Calculated properties

Within EAM (force field), Co3Cu (P-6m2) is found to have a shear modulus (VRH average) of 63.87 GPa, a VRH-averaged elastic modulus E of 169.5 GPa, a C11 of 250.1 GPa, a C12 of 138.6 GPa, a C13 of 95.26 GPa and a C33 of 308.2 GPa.
Within SOGGA, Rh4Cu5 (I4/mmm) is found to have a R(589 nm) of 70.05 %, a refractive index at 589 nm of 2.714, an imaginary part of the refractive index at 589 nm of 4.738, a refractive index at 193 nm of 1.058 and an imaginary part of the refractive index at 193 nm of 1.819.
Within TM, a neutral Ti vacancy in In2TiO5 (Cmcm) (32-atom cell) is found to have a calculated HOMO-LUMO gap of 0.752 eV.
Within DFT-r2SCAN, the (110) surface of SrCaPdGa (Amm2) (10.7 Å thick film) is found to have an average nearest-neighbor distance ⟨dNN⟩ of 2.780 Å, a slab thickness d between the centres of the outermost atoms of 9.472 Å and a minimum distance between any two atoms of 2.474 Å.
Substitutional silicon on the aluminum site (Si(Al)) in chromium aluminum carbide (R-3m) (1 out of 7) was studied in DFT-PBEsol, where its density of states within about 0.4 eV of the Fermi energy equals 0.891 states/eV per atom, its total spin magnetic moment of the cell equals 7.885 Bohr magnetons and its largest on-site spin moment equals 0.593 Bohr magnetons.
Substitutional tungsten on the copper site (W(Cu)) in copper molybdate-III (P-1) (1 out of 4) was studied in OFR2 (remark: not the ground state), where its density of states within about 0.4 eV of the Fermi energy equals 0.288 states/eV per atom, its total spin magnetic moment of the cell equals 0.001 Bohr magnetons and its largest on-site spin moment equals 0.000 Bohr magnetons.
Substitutional mercury on the aluminum site (Hg(Al)) in Nb3Mo3PtAl (R3) (1 out of 4) was studied in DFT-HSE06, where its density of states within about 0.4 eV of the Fermi energy equals 0.757 states/eV per atom.
Within HISS, ScTiCo4Ga6 (Amm2) (remark: doubtful: the average over energy may be far from the value at the Fermi level itself, and can even change the other way) is found to have a density of states within about 0.4 eV of the Fermi energy of 0.318 states/eV per atom.
Within r2SCAN+D3(BJ), a freestanding sheet of Lu2PbCl2 (R-3m) (1-layer) (remark: doubtful: the gap is so narrow that the bands may be crossed or inverted) is found to have a calculated minimum direct band gap of 0.875 eV.
Within DFT (LDA), a neutral antimony vacancy defect (Vac(Sb)) in Rb3K2AgSb2 (R-3m) (cell size N_atoms = 32) (remark: doubtful) is found to have a total spin magnetic moment of the cell of 0.138 Bohr magnetons and a largest on-site spin moment of 0.035 Bohr magnetons.
Within DFT-PBEsol, a neutral Pt vacancy in Ru6Pt (C2/m) (35-atom cell) is found to have a density of states within about 0.4 eV of the Fermi energy of 1.063 states/eV per atom.
S substituting for Se in Ti3NSe (Cmcm) (1 in 6) was studied in DFT-PBEsol, where its density of states within about 0.4 eV of the Fermi energy equals 0.621 states/eV per atom.
A neutral aluminum vacancy defect (Vac(Al)) in AlSi2O6 (C222) (cell size N_atoms = 36) was studied in DFT-r2SCAN, where its density of states within about 0.4 eV of the Fermi energy equals 0.702 states/eV per atom.
Within DFT-r2SCAN, the (110) surface of Co4CuGa5 (P4/mmm) (6.0 Å thick film) (remark: doubtful) is found to have an average nearest-neighbor distance ⟨dNN⟩ of 2.473 Å, a slab thickness d between the centres of the outermost atoms of 4.477 Å and a minimum distance between any two atoms of 2.430 Å.
A neutral silicon-on-bismuth antisite (Si(Bi)) in a sheet of SiBiTe3 (cell size N_atoms = 30) was studied in DFT-HSE06, where its calculated largest energy gap near the Fermi level equals 0.752 eV and its largest on-site spin moment equals 0.153 Bohr magnetons.
Within DFT-HSE06, the (001) surface of Ta2Cr (I4/mmm) (19.3 Å thick film) (remark: doubtful: it includes the strain energy of another functional's geometry) is found to have a surface energy of 2.47 J/m^2.
BaCaF2 (R-3m) was studied in SevenNet-l3i5+D3(BJ) (machine-learned potential) (remark: without LO-TO splitting), where its highest-frequency Γ mode without LO–TO splitting equals 318 cm^-1.
Nb4Te3SeS4 (Pm) was studied in rVV10, where its density ρ equals 5.815 g cm⁻³, its average nearest-neighbor distance ⟨dNN⟩ equals 2.620 Å, its length of lattice vector a equals 6.096 Å, its b-axis length equals 3.458 Å, its length of lattice vector c equals 13.19 Å and its β angle of the conventional unit cell equals 99.00 °.
Within DFT (LDA), a thin film exposing the (10-10) face of Y3PTe2 (thickness t ≈ 11 Å (ordered-cell indices), Se substitution at the outermost Te sites) is found to have a calculated VBM–CBM gap of 0.00 eV.
The (311) surface of L12 TiPd3 (Pm-3m) (4.7 Å film) was studied in DFT-r2SCAN, where its workfunction equals 4.38 eV.
PtAg3 (R-3m) was studied in r2SCAN+SOC, where its density of states within about 0.2 eV of the Fermi energy equals 0.334 states/eV per atom and its average band velocity magnitude at EF equals 9.476 10⁵ m/s.
The (101) surface of MoSi2-type Au2Al (12.4 Å thick film) was studied in DFT-PBEsol, where its surface energy equals 1.38 J/m^2.
Within N12, the (10-11) surface of Ta6Zn7 (R-3m) (12.8 Å film) (remark: doubtful: it includes the strain energy of another functional's geometry) is found to have a surface energy of 2.63 J/m^2.
The (010) surface of CaRh2B2 (Fddd) (9.2 Å thick film) was studied in r2SCAN+SOC, where its calculated VBM–CBM gap equals 0.00 eV.
The (100) surface of K2PdTe2 (Immm) (12.0 Å thick film) was studied in DFT-PBEsol, where its workfunction equals 3.42 eV.
Substitutional silver on the molybdenum site (Ag(Mo)) in Mo3Al2C (P4_132) (1 out of 12) was studied in PBEsol+DMFT, where its largest paramagnetic-state d-shell local moment at long times equals 0.158 Bohr magnetons and its maximum equal-time d-shell moment equals 1.768 Bohr magnetons.
Within DFT-PBEsol, As substituting for Be in BeO (P42/mnm) (1 in 16) is found to have a total spin magnetic moment of the cell of 0.999 Bohr magnetons and a largest on-site spin moment of 0.385 Bohr magnetons.
Au substituting for Pt (site 1 of 2) in Pt4Cu3 (R3) (1 in 16) was studied in r2SCAN+SOC, where its density of states within about 0.4 eV of the Fermi energy equals 0.717 states/eV per atom.
A neutral strontium vacancy defect (Vac(Sr)) (12-fold site) in ordered Ba2.5Sr2.5Mg (C2/m) (cell size N_atoms = 36) was studied in HSE12, where its density of states within about 0.4 eV of the Fermi energy equals 1.064 states/eV per atom.
GeSc2Te4 (I-4m2) was studied in DFT (LDA), where its E_f equals -0.83 eV/atom.
Within r2SCAN+rVV10, a neutral Mn-on-Ca antisite in a sheet of Ca2MnBr6 (27-atom cell) is found to have an electron affinity of 3.67 eV.
The (001) surface of Nb3Ga2C (P4_132) (3.5 Å thick film) was studied in DFT-PBEsol, where its workfunction equals 3.92 eV.